DFT results

compound, space group, theory, remark, E − EZB [meV/atom]
As1 Ga1, P6₃/mmc, RPA@r2SCAN, doubtful: it includes the strain energy of another functional's geometry, 435.0
GaP, P-6m2, HSE06, doubtful: it includes the strain energy of another functional's geometry, 665.7